Simulation summary

surface-hydroxylated m-ZrO$_{2}$($\bar{1}$11) (4.5 OH_br/nm²), Zr atom (in C9H17N2O3Zr; bonded to 2 N and 5 C, and to 2 O of the surface) of the adsorbed product of the step O-Zr(C5H5)(NMe2)2* + O3 → O-Zr(C5H5)(NMe2)(NMeCH2-OOOH)* (earlier: ZrCp(NMe2)3 binds at O-H and loses NMe2 as HNMe2), 0.75 nm⁻² coverage | PBEsol ΔSCF on r2SCAN+rVV10 geometries (remark: its lab check passed, but had no case like this; its calibration, in a metal, may not carry over; the product may have lower forms; less sure for a transition metal in a compound) | BE(Zr 3d5/2) relative to E$_{vac}$ of the surface prior to adsorption (single-line experimental calibration): 185.49 eV